Computed values

non-crystalline InGaZnO4, O atom (bonded to 1 In and 2 Zn; 3.19 Å from the defect) at an O vacancy (charge +2; the missing O was bonded to 2 In and 2 Zn; nearest metals Zn at 2.2 Å, In at 2.4 Å, In at 2.4 Å, Ga at 3.0 Å and Zn at 3.5 Å) by r²SCAN (remark: such values missed their lab check; a learned potential made the glass; includes a lasting rearrangement of the glass) -> quadrupole coupling C_Q of ¹⁷O 5.96 MHz, field-gradient asymmetry η 0.61